Calculated properties

1. ScMgCu4Zn2 (P4/mmm): r2SCAN absorption of a small sphere in water (400 to 700 nm) 23 μm²/μm³, absorption of a small sphere in water (700 to 1350 nm) 3.7 μm²/μm³
2. LaPd4In2Sn (R-3m): r2SCAN absorption of a small sphere in water (400 to 700 nm) 27 μm²/μm³, absorption of a small sphere in water (700 to 1350 nm) 4.5 μm²/μm³
3. HfVPt6 (P4/mmm): r2SCAN absorption of a small sphere in water (400 to 700 nm) 7.9 μm²/μm³, absorption of a small sphere in water (700 to 1350 nm) 3.2 μm²/μm³
4. Pt5Ga3 (Cmmm): r2SCAN absorption of a small sphere in water (400 to 700 nm) 12 μm²/μm³, absorption of a small sphere in water (700 to 1350 nm) 5.2 μm²/μm³
5. Tl2SbSe3 (C2/m): r2SCAN+rVV10 absorption of a small sphere in water (400 to 700 nm) 7.8 μm²/μm³, absorption of a small sphere in water (700 to 1350 nm) 3.1 μm²/μm³
6. SrMgAu2In (I-4m2): r2SCAN absorption of a small sphere in water (400 to 700 nm) 30 μm²/μm³, absorption of a small sphere in water (700 to 1350 nm) 4.3 μm²/μm³
7. Mg6SnBi2 (Immm): r2SCAN+rVV10 absorption of a small sphere in water (400 to 700 nm) 11 μm²/μm³, absorption of a small sphere in water (700 to 1350 nm) 6.9 μm²/μm³
8. Cu2SbTe (P-6m2): r2SCAN absorption of a small sphere in water (400 to 700 nm) 24 μm²/μm³, absorption of a small sphere in water (700 to 1350 nm) 2.8 μm²/μm³
9. Nb6GaSn (Amm2): r2SCAN absorption of a small sphere in water (400 to 700 nm) 11 μm²/μm³, absorption of a small sphere in water (700 to 1350 nm) 3.6 μm²/μm³
10. Pt5Zn2Ga (Pbam): r2SCAN absorption of a small sphere in water (400 to 700 nm) 15 μm²/μm³, absorption of a small sphere in water (700 to 1350 nm) 3.0 μm²/μm³
11. In5GaSn4 (P4/mmm): r2SCAN absorption of a small sphere in water (400 to 700 nm) 4.8 μm²/μm³, absorption of a small sphere in water (700 to 1350 nm) 1.0 μm²/μm³
12. CaSn2Ge (P4/mmm): r2SCAN absorption of a small sphere in water (400 to 700 nm) 8.4 μm²/μm³, absorption of a small sphere in water (700 to 1350 nm) 1.7 μm²/μm³
13. ZrRuIrGa (F-43m): r2SCAN absorption of a small sphere in water (400 to 700 nm) 8.2 μm²/μm³, absorption of a small sphere in water (700 to 1350 nm) 2.4 μm²/μm³
14. Sr3Ni4Ga2 (C2/m): r2SCAN absorption of a small sphere in water (400 to 700 nm) 24 μm²/μm³, absorption of a small sphere in water (700 to 1350 nm) 6.0 μm²/μm³
15. Pd3InSb2 (Cmcm): r2SCAN absorption of a small sphere in water (400 to 700 nm) 21 μm²/μm³, absorption of a small sphere in water (700 to 1350 nm) 4.8 μm²/μm³
16. Zr5RuRh2 (Pbam): r2SCAN absorption of a small sphere in water (400 to 700 nm) 13 μm²/μm³, absorption of a small sphere in water (700 to 1350 nm) 3.7 μm²/μm³